Calculated properties

LiTaO3 (lithium metatantalate) [Pnma, #62], Cl-on-O substitution, site 8d at 0.2 0.6 0.71 by r²SCAN with HSE06 band edges (remark: further charges may be stable) => unpaired electrons (charge +1) 0.00, unpaired electrons (charge 0) 1
niningerite (magnesium monosulfide), S vacancy by r²SCAN with HSE06 band edges (remark: further charges may be stable) => unpaired electrons (charge +2) 0.00, unpaired electrons (charge +1) 1, unpaired electrons (charge 0) 0.00
orthorhombic yttrium tungstate, Cl-on-O substitution, site 8d at 0.16 0.14 0.21 by r²SCAN with HSE06 band edges => unpaired electrons (charge +1) 0.00, unpaired electrons (charge 0) 1, unpaired electrons (charge -1) 0.00
Li2B6O9F2 [Cc], Be on B's site, site 4a at 0.04 0.37 0.6 by r²SCAN with HSE06 band edges (remark: further charges may be stable) => unpaired electrons (charge 0) 1, unpaired electrons (charge -1) 0.00
brownmillerite Sr2ScGaO5, Sc vacancy by r²SCAN with HSE06 band edges => unpaired electrons (charge -2) 1, unpaired electrons (charge -3) 0.00
wolframite-type scandium orthotantalate, native Ta interstitial by r²SCAN with HSE06 band edges => unpaired electrons (charge -1) 0.00, unpaired electrons (charge -2) 1, unpaired electrons (charge -3) 0.00
Ge1 S4 Si1 [I-4, #82], Al-on-Si substitution by r²SCAN with HSE06 band edges (remark: further charges may be stable) => unpaired electrons (charge +1) 0.00, unpaired electrons (charge 0) 1, unpaired electrons (charge -1) 0.00
NaPO3NH3 [P63], interstitial N by r²SCAN with HSE06 band edges => unpaired electrons (charge +1) 0.00, unpaired electrons (charge 0) 1, unpaired electrons (charge -1) 0.00, unpaired electrons (charge -3) 0.00
BaSb2O6 (barium metaantimonate) [P-31m, #162], F-on-O substitution by r²SCAN with HSE06 band edges => unpaired electrons (charge +1) 0.00, unpaired electrons (charge 0) 1, unpaired electrons (charge -1) 0.00
Mo1 S3 Se1 W1 [P3m1, #156], S vacancy, site 1b at 1/3 2/3 0.43 by r²SCAN+rVV10 with HSE06 band edges => unpaired electrons (charge 0) 0.00, unpaired electrons (charge -1) 1, unpaired electrons (charge -2) 0.00
Ag1 Cu3 O2 [R-3m, #166], Cl-on-O substitution by r²SCAN with HSE06 band edges (remark: further charges may be stable) => unpaired electrons (charge +1) 0.00, unpaired electrons (charge 0) 1
Ba3 Cs2 Cu2 S10 Sb2 [C2/m, #12], F-on-S substitution, site 8j at 0.17 0.26 0.23 by r²SCAN+rVV10 with HSE06 band edges => unpaired electrons (charge +1) 0.00, unpaired electrons (charge -1) 0.00, unpaired electrons (charge -2) 1, unpaired electrons (charge -3) 0.00
double perovskite Ba2MgWO6 [Fm-3m], Al on Mg's site by r²SCAN with HSE06 band edges (remark: further charges may be stable) => unpaired electrons (charge +1) 0.00, unpaired electrons (charge 0) 1
O6 Sn1 Ti2 [P-31m, #162], Al-on-Ti substitution by r²SCAN with HSE06 band edges (remark: further charges may be stable) => unpaired electrons (charge 0) 1, unpaired electrons (charge -1) 0.00
marcasite-type osmium ditelluride, Br-on-Te substitution by r²SCAN with HSE06 band edges => unpaired electrons (charge +1) 0.00, unpaired electrons (charge 0) 1, unpaired electrons (charge -1) 0.00
diamond cubic elemental silicon [Fd-3m, #227], interstitial Mo by r²SCAN with HSE06 band edges => unpaired electrons (charge +1) 1, unpaired electrons (charge 0) 0.00
Ag2CdSnSeS3 [Cm], N on S's site, site 2a at 0.86 0 0.72 by r²SCAN+rVV10 with HSE06 band edges => unpaired electrons (charge 0) 1, unpaired electrons (charge -1) 0.00
BaIn2Se4 [Fddd], Ba vacancy, site 8b at 0.12 0.12 0.62 by r²SCAN+rVV10 with HSE06 band edges => unpaired electrons (charge +2) 0.00, unpaired electrons (charge 0) 0.00, unpaired electrons (charge -1) 1, unpaired electrons (charge -2) 0.00
Li1 N3 Si2 [Cmc2_1, #36], Li vacancy by r²SCAN with HSE06 band edges (remark: further charges may be stable) => unpaired electrons (charge 0) 1, unpaired electrons (charge -1) 0.00
Ba3 Ca2 N6 Si2 [C2/c, #15], Cr-on-Ca substitution by r²SCAN with HSE06 band edges (remark: further charges may be stable) => unpaired electrons (charge +3) 1, unpaired electrons (charge +2) 2, unpaired electrons (charge +1) 3, unpaired electrons (charge 0) 4, unpaired electrons (charge -1) 5
Ca2 Cl1 O4 V1 [Pbcm, #57], S-on-Cl substitution by r²SCAN with HSE06 band edges => unpaired electrons (charge +3) 0.00, unpaired electrons (charge +2) 1, unpaired electrons (charge +1) 0.00, unpaired electrons (charge 0) 1, unpaired electrons (charge -1) 0.00
CdGeN2 [I-42d], Cd vacancy by r²SCAN with HSE06 band edges => unpaired electrons (charge -1) 1, unpaired electrons (charge -2) 0.00
Pd3P2S8 [P-3m1], N on S's site, site 6i at 0.18 0.82 0.19 by r²SCAN+rVV10 with HSE06 band edges => unpaired electrons (charge +1) 0.00, unpaired electrons (charge 0) 1, unpaired electrons (charge -1) 0.00
Bi1 La1 O4 [C2/c, #15], Mg-on-La substitution by r²SCAN with HSE06 band edges (remark: further charges may be stable) => unpaired electrons (charge +3) 0.00, unpaired electrons (charge +2) 1, unpaired electrons (charge -1) 0.00
GaAlN2 [P3m1], Cr on Ga's site by r²SCAN with HSE06 band edges => unpaired electrons (charge +3) 0.00, unpaired electrons (charge +2) 1, unpaired electrons (charge +1) 2, unpaired electrons (charge 0) 3, unpaired electrons (charge -1) 4
CaAl2O4 (calcium monoaluminate) [P2_1/m, #11], Mg-on-Al substitution, site 2e at 0.35 0.25 0.87 by r²SCAN with HSE06 band edges (remark: further charges may be stable) => unpaired electrons (charge 0) 1, unpaired electrons (charge -1) 0.00
BeSnAsP [I212121], Sb on Sn's site by r²SCAN with HSE06 band edges (remark: further charges may be stable) => unpaired electrons (charge +1) 0.00, unpaired electrons (charge 0) 1
CoGeTe [Pbca], Te vacancy by r²SCAN with HSE06 band edges => unpaired electrons (charge +1) 1, unpaired electrons (charge 0) 2
CaSc2O4 (calcium scandium oxide) [Cmcm, #63], Ca-on-Sc antisite defect by r²SCAN with HSE06 band edges (remark: further charges may be stable) => unpaired electrons (charge 0) 1, unpaired electrons (charge -1) 0.00
Li4 O5 Se1 [C2/c, #15], Li vacancy, site 8f at 0.11 0.17 0.44 by r²SCAN with HSE06 band edges (remark: further charges may be stable) => unpaired electrons (charge 0) 1, unpaired electrons (charge -1) 0.00
GeIrSe [P21], Ir vacancy, site 2a at 0.28 0.64 0.04 by r²SCAN with HSE06 band edges => unpaired electrons (charge 0) 1, unpaired electrons (charge -1) 0.00
K1 S5 Ta1 [P2_1/c, #14], As-on-S substitution, site 4e at 0.45 0.08 0.05 by r²SCAN with HSE06 band edges => unpaired electrons (charge +1) 0.00, unpaired electrons (charge 0) 1, unpaired electrons (charge -1) 0.00